First-principles data

the rocksalt NaH (110) surface (3.4 Å thick layer) was studied in PBE0@PBE, where its computed minimum direct energy gap equals 4.881 eV.